{"formula": "RbAcAu2Sb2", "sg": "P-3m1", "xc": "r2SCAN+rVV10", "unscreened plasma energy of free electrons [eV]": 1.65, "least unscreened plasma energy over polarisations [eV]": 0.16, "lowest plasmon [eV]": 11.44, "sunlight absorbed by an opaque piece [%]": 60, "daylight through a 10 nm film [%]": 46, "width of hyperbolic range [eV]": 0.00}